compound & space group & system & functional & remark & ionisation energy [eV] & measured \\
\hline
SnO2 & P3221 & (0001) surface, 8.3 Å film & HSE06@PBE & - & 8.75 & SnO2 (P42/mnm): ionisation energy 7.9 eV \\
BrCaPSr (110) surface & No. 123 & 12.3 Å thick & GGA-PBEsol & - & 3.32 & - \\
ordered Si$_{0.5}$Ge$_{0.5}$O$_2$ (100) surface & No. 65 & 12.3 Å thick & HSE06@PBE & - & 9.45 & - \\
ordered GaP$_{0.4}$As$_{0.6}$ (100) surface & No. 44 & 5.9 Å thick & GGA-PBEsol & - & 5.16 & - \\
AgP$_2$SbSe$_6$ & No. 5 & free-standing 2D crystal, 1 ML & r2SCAN+D3(BJ) & - & 5.60 & - \\
cadmium metaarsenate (CdAs$_2$O$_6$) & No. 162 & (11$\bar{2}$0)-oriented surface, 9.8 Å thick & GGA-PBEsol & - & 7.65 & - \\
SnSSe & - & neutral Se-on-S antisite (site 2 of 3) in a sheet, 27-atom cell & RPBE & doubtful & 6.05 & - \\
rock-salt magnesium selenide (001) surface & No. 225 & 10.9 Å thick & PW91 & - & 5.35 & - \\